Task: estimate the r2SCAN+rVV10 result for a film of polar orthorhombic ZrO2(110) on SiC(110) (F-43m).
Answer: work per unit area to separate the interface into two free surfaces 2.56 J/m², shortest nearest-neighbour distance across the interface 1.68 angstrom and interfacial dipole shift -1.80 eV